Computed values

compound & system & theory & remark & result \\
\hline
hydrogenated amorphous silicon (a-Si:H) containing 10% hydrogen (H$_{12}$Si$_{108}$ supercell) & reaction Si-Si + HCl → Si-Cl + H-Si of one molecule with one Si-Si bond, one typical bond, r = 2.41 Å, CN = 4 for the attacked Si and 4 for the leaving Si, all neighbors Si, leaving-atom angles to the bond 90°/107°/118° & r²SCAN+rVV10 & barely checked against measurements; a learned potential made the glass; other bonds change too; some cells of the glass have a lower form; probably about 0.2 eV too low, to judge by coupled cluster on molecules; the highest of 2 saddles & barrier height ΔE‡ relative to the infinitely separated molecule and glass 0.53 eV \\
amorphous hydrogenated silicon carbonitride (a-SiCN:H) containing 21 at.% hydrogen (Si$_{46}$N$_{32}$C$_{26}$H$_{28}$ model) & reaction Si-N + HCl → Si-Cl + H-N of one molecule with one Si-N bond, averaged over 2 representative bonds & r²SCAN+rVV10 & barely checked against measurements; the glass is a bond-switching model; this glass's gap and easiest reactions may be those of defects; probably about 0.2 eV too low, to judge by coupled cluster on molecules; many such bonds gave no path; the molecule may have easier ways to react; at some sites the attacked bond doesn't fully break & barrier height ΔE‡ relative to the infinitely separated molecule and glass 0.78 eV; barrier to reaction from the molecule's energetically most favourable state beside the bond 0.58 eV \\
amorphous SiO2 of ordinary density, built by bond switching & reaction Si-O + HBr → Si-Br + H-O of one molecule with one Si-O bond, at one 1.63 Å bond picked for a low product, with the attacked Si bonded to 4 O, and the leaving O to 2 Si at an angle of 133° to the bond & r²SCAN on r²SCAN+rVV10 geometries & barely checked against measurements; the glass is a bond-switching model; probably about 0.2 eV too low, to judge by coupled cluster on molecules & barrier height ΔE‡ relative to the infinitely separated molecule and glass 0.92 eV; barrier to reaction from the molecule's energetically most favourable state beside the bond 1.10 eV \\
Si-rich hydrogenated amorphous silicon nitride (a-SiN:H, 13 at.% H, Si$_{52}$N$_{56}$H$_{16}$ supercell) & reaction Si-H + HCl → Si-Cl + H2 of one molecule with one Si-H bond, typical Si–H bond of 1.48 Å, attacked Si: 1 H, 2 N, 1 Si, leaving H: 1 Si & rev-vdW-DF2 on r²SCAN+rVV10 geometries & barely checked against measurements; the glass is a bond-switching model; probably about 0.2 eV too low, to judge by coupled cluster on molecules; the highest of 2 saddles; a higher saddle may lie on the way & barrier height ΔE‡ relative to the infinitely separated molecule and glass 1.39 eV; barrier to reaction from the molecule's energetically most favourable state beside the bond 0.90 eV \\
amorphous-phase GeS$_{2}$ & reaction S-S + H2 → S-H + H-S of one molecule with one S-S bond, at one 2.05 Å bond picked for a low transition state and as typical, with the attacked S bonded to 1 S and 1 Ge, and the leaving S to 1 S and 1 Ge at an angle of 100° to the bond & r²SCAN+rVV10 & barely checked against measurements; a learned potential made the glass; other bonds change too; probably about 0.2 eV too low, to judge by coupled cluster on molecules; includes a lasting rearrangement of the glass & barrier height ΔE‡ relative to the infinitely separated molecule and glass 2.11 eV \\
amorphous-phase CaMgSi$_{2}$O$_{6}$ & reaction Si-O + HF → Si-F + H-O of one molecule with one Si-O bond, lowest among the bonds of this kind examined & rev-vdW-DF2 on r²SCAN+rVV10 geometries & barely checked against measurements; a learned potential made the glass; probably about 0.2 eV too low, to judge by coupled cluster on molecules; the search is unsure in glasses with a metal; the molecule may have easier ways to react; the attacked bond doesn't fully break & barrier height ΔE‡ relative to the infinitely separated molecule and glass -0.32 eV \\
amorphous-phase WO$_{3}$ & reaction W-O + NH3 → W-NH2 + H-O of one molecule with one W-O bond, for one 1.69 Å W–O bond taken as typical, the attacked W having 6 O neighbours and the leaving O having 1 W neighbours & PBE0-D3(BJ) on r²SCAN+rVV10 geometries & barely checked against measurements; a learned potential made the glass; its cells are open ones, with large voids; probably about 0.2 eV too low, to judge by coupled cluster on molecules; the search is unsure in glasses with a metal; the attacked bond doesn't fully break & barrier height ΔE‡ relative to the infinitely separated molecule and glass 0.99 eV \\
amorphous-phase GeSe$_{2}$ & reaction Se-Se + H2 → Se-H + H-Se of one molecule with one Se-Se bond, averaged over 2 representative bonds & PBE0-D3(BJ) on r²SCAN+rVV10 geometries & barely checked against measurements; a learned potential made the glass; probably about 0.2 eV too low, to judge by coupled cluster on molecules & barrier height ΔE‡ relative to the infinitely separated molecule and glass 1.93 eV; barrier to reaction from the molecule's energetically most favourable state beside the bond 2.00 eV \\
amorphous-phase La$_{2}$O$_{3}$ & reaction La-O + H2O → La-OH + H-O of one molecule with one La-O bond, at one 2.45 Å bond chosen for a low-lying TS, where the attacked La has 6 O neighbors and the leaving O has 4 La, at 91°, 102° and 152° to the bond & rev-vdW-DF2 on r²SCAN+rVV10 geometries & barely checked against measurements; a learned potential made the glass; other bonds change too; probably about 0.2 eV too low, to judge by coupled cluster on molecules; the search is unsure in glasses with a metal; the attacked bond doesn't fully break & barrier height ΔE‡ relative to the infinitely separated molecule and glass -1.30 eV \\
Si$_{30}$B$_{8}$O$_{72}$ glass (a borosilicate with cation ratio B:Si = 4:15) & reaction Si-O + NH3 → Si-NH2 + H-O of one molecule with one Si-O bond, at a typical Si–O–Si linkage of 148°, breaking bond 1.61 Å, target Si bonded to 4 O, leaving O to 2 Si & rev-vdW-DF2 on r²SCAN+rVV10 geometries & barely checked against measurements; the glass is a bond-switching model; probably about 0.2 eV too low, to judge by coupled cluster on molecules & barrier height ΔE‡ relative to the infinitely separated molecule and glass 1.31 eV; barrier to reaction from the molecule's energetically most favourable state beside the bond 1.74 eV \\
amorphous InGaZnO4 & reaction Ga-O + NH3 → Ga-NH2 + H-O of one molecule with one Ga-O bond, at one 1.84 Å bond picked as typical, with the attacked Ga bonded to 4 O, and the leaving O to 2 Ga and 1 Zn at angles of 115° and 122° to the bond & r²SCAN on r²SCAN+rVV10 geometries & barely checked against measurements; a learned potential made the glass; other bonds change too; probably about 0.2 eV too low, to judge by coupled cluster on molecules; the search is unsure in glasses with a metal; the attacked bond doesn't fully break; includes a lasting rearrangement of the glass & barrier height ΔE‡ relative to the infinitely separated molecule and glass 2.27 eV \\
amorphous-phase La$_{2}$Hf$_{2}$O$_{7}$ & reaction Hf-O + NH3 → Hf-NH2 + H-O of one molecule with one Hf-O bond, single typical site, bond length 2.02 Å, target Hf coordination: 6 O, leaving O coordination: 2 Hf and 1 La, angles to the bond at O: 104°, 138° & r²SCAN+rVV10 & barely checked against measurements; a learned potential made the glass; other bonds change too; probably about 0.2 eV too low, to judge by coupled cluster on molecules; the search is unsure in glasses with a metal; the attacked bond doesn't fully break & barrier height ΔE‡ relative to the infinitely separated molecule and glass 2.18 eV \\
silicon (100)-(2×1) with a single hydrogen on each dimer atom & etch step Cl(g) → Cl (on its neighbour Si), with the surface's Si-Si parted (the first reaction of Cl• near the Si-Si back bond of (*Si)2(*SiH)SiCl), periodic surface cell, 1.18 nm² in area & rev-vdW-DF2//r²SCAN+rVV10 & r2SCAN+rVV10 missed its lab check on barriers; a barrierless path may exist; another bond may react more easily; its electronic state is in doubt; semilocal DFT tends to lower or remove radicals' barriers; the etchant has already bound at the start; the path was followed in a higher electronic state; the saddle may be that of another motion; without the halogen atom's spin-orbit coupling & relative energy of the transition state, with the separated reactants as zero -1.69 eV \\
amorphous silicon oxycarbide with 9% C and no H (modelled as Si42C10O64) & reaction Si-O + HBr → Si-Br + H-O of one molecule with one Si-O bond, mean over 3 typical bonds & rev-vdW-DF2 on r²SCAN+rVV10 geometries & barely checked against measurements; the glass is a bond-switching model; probably about 0.2 eV too low, to judge by coupled cluster on molecules; at some sites the attacked bond doesn't fully break & barrier height ΔE‡ relative to the infinitely separated molecule and glass 1.90 eV; barrier to reaction from the molecule's energetically most favourable state beside the bond 2.31 eV \\
amorphous-phase MgSiO$_{3}$ & reaction Si-O + HBr → Si-Br + H-O of one molecule with one Si-O bond, one site chosen for a low-lying TS, bond length 1.64 Å, attacked Si neighbors: 4 O, leaving O neighbors: 2 Si + 1 Mg, angles to the bond: 124°, 130° & PBE0-D3(BJ) on r²SCAN+rVV10 geometries & barely checked against measurements; a learned potential made the glass; other bonds change too; probably about 0.2 eV too low, to judge by coupled cluster on molecules; the search is unsure in glasses with a metal & barrier height ΔE‡ relative to the infinitely separated molecule and glass 1.78 eV \\
fluorine-doped silicate glass (SiOF) with 7 at% F (Si$_{36}$F$_{8}$O$_{68}$ supercell) & reaction Si-O + H2S → Si-SH + H-O of one molecule with one Si-O bond, at a typical Si–O–Si linkage of 168°, breaking bond 1.61 Å, target Si bonded to 4 O, leaving O to 2 Si & PBE0-D3(BJ) on r²SCAN+rVV10 geometries & barely checked against measurements; the glass is a bond-switching model; probably about 0.2 eV too low, to judge by coupled cluster on molecules & barrier height ΔE‡ relative to the infinitely separated molecule and glass 2.08 eV; barrier to reaction from the molecule's energetically most favourable state beside the bond 1.88 eV \\
porous organosilicate glass (SiCOH) with two methyl groups to three Si (modelled as Si27C18O45H54) & reaction Si-O + CH3OH → Si-OCH3 + H-O of one molecule with one Si-O bond, at one 1.61 Å bond picked for a low transition state, with the attacked Si bonded to 4 O, and the leaving O to 2 Si at an angle of 148° to the bond & PBE0-D3(BJ) on r²SCAN+rVV10 geometries & barely checked against measurements; the glass is a bond-switching model; probably about 0.2 eV too low, to judge by coupled cluster on molecules & barrier height ΔE‡ relative to the infinitely separated molecule and glass 0.84 eV; barrier to reaction from the molecule's energetically most favourable state beside the bond 1.11 eV \\
amorphous-phase Si$_{4}$O$_{5}$N$_{2}$ & reaction Si-N + HCl → Si-Cl + H-N of one molecule with one Si-N bond, one scissile bond (1.84 Å) chosen for a low-lying product state, attacked Si centre bound to 3 O and 1 N, leaving-group N bound to 3 Si at 110° and 142° to the scissile bond & rev-vdW-DF2 on r²SCAN+rVV10 geometries & barely checked against measurements; a learned potential made the glass; probably about 0.2 eV too low, to judge by coupled cluster on molecules & barrier height ΔE‡ relative to the infinitely separated molecule and glass 1.74 eV; barrier to reaction from the molecule's energetically most favourable state beside the bond 0.14 eV \\
amorphous-phase GeSe & reaction Ge-Se + HCl → Ge-Cl + H-Se of one molecule with one Ge-Se bond, for cleavage of one 2.55 Å bond selected for a low transition-state energy, where the attacked Ge has 2 Se neighbors and the departing Se has 2 Ge neighbors, with an Ge–Se–Ge angle of 107° & rev-vdW-DF2 on r²SCAN+rVV10 geometries & barely checked against measurements; a learned potential made the glass; probably about 0.2 eV too low, to judge by coupled cluster on molecules; the attacked bond doesn't fully break & barrier height ΔE‡ relative to the infinitely separated molecule and glass 0.30 eV; barrier to reaction from the molecule's energetically most favourable state beside the bond 0.27 eV \\
amorphous-phase ZrO$_{2}$ & reaction Zr-O + HBr → Zr-Br + H-O of one molecule with one Zr-O bond, attack on Zr bonded to 7 O, cleaving one typical 2.18 Å bond to O that links 3 Zr, at 102° and 103° to that bond & r²SCAN on r²SCAN+rVV10 geometries & barely checked against measurements; a learned potential made the glass; other bonds change too; probably about 0.2 eV too low, to judge by coupled cluster on molecules; the search is unsure in glasses with a metal; the attacked bond doesn't fully break & barrier height ΔE‡ relative to the infinitely separated molecule and glass 4.69 eV; barrier to reaction from the molecule's energetically most favourable state beside the bond 0.15 eV \\
amorphous-phase Al$_{3}$O$_{3}$N & reaction Al-N + H2 → Al-H + H-N of one molecule with one Al-N bond, Al–N 1.97 Å, one bond taken as typical, target Al linked to 3 O and 2 N, outgoing N linked to 4 Al at 88°/98°/124° to the bond & r²SCAN on r²SCAN+rVV10 geometries & barely checked against measurements; a learned potential made the glass; other bonds change too; probably about 0.2 eV too low, to judge by coupled cluster on molecules; the search is unsure in glasses with a metal & barrier height ΔE‡ relative to the infinitely separated molecule and glass 2.78 eV; barrier to reaction from the molecule's energetically most favourable state beside the bond 1.70 eV \\
amorphous As2Se3 & reaction Se-Se + H2 → Se-H + H-Se of one molecule with one Se-Se bond, at one 2.36 Å bond picked as typical, with the attacked Se bonded to 1 Se and 1 As, and the leaving Se to 1 Se and 1 As at an angle of 97° to the bond & r²SCAN+rVV10 & barely checked against measurements; a learned potential made the glass; other bonds change too; probably about 0.2 eV too low, to judge by coupled cluster on molecules & barrier height ΔE‡ relative to the infinitely separated molecule and glass 1.50 eV; barrier to reaction from the molecule's energetically most favourable state beside the bond 0.95 eV \\
a-SiOCN containing 11 at.% H (Si$_{40}$O$_{40}$N$_{18}$C$_{10}$H$_{14}$ cell) & reaction Si-N + CH3OH → Si-OCH3 + H-N of one molecule with one Si-N bond, averaged over 3 representative bonds & PBE0-D3(BJ) on r²SCAN+rVV10 geometries & barely checked against measurements; the glass is a bond-switching model; probably about 0.2 eV too low, to judge by coupled cluster on molecules; at some sites the attacked bond doesn't fully break; at some sites a higher saddle may lie on the way & barrier height ΔE‡ relative to the infinitely separated molecule and glass 2.08 eV; barrier to reaction from the molecule's energetically most favourable state beside the bond 2.44 eV \\
organosilicate glass (SiCOH) with CH2 as a quarter of its bridges (modelled as Si32C16O48H32) & reaction Si-O + CH3OH → Si-OCH3 + H-O of one molecule with one Si-O bond, lowest found in a search over such bonds & r²SCAN+rVV10 & barely checked against measurements; the glass is a bond-switching model; probably about 0.2 eV too low, to judge by coupled cluster on molecules & barrier height ΔE‡ relative to the infinitely separated molecule and glass 0.78 eV \\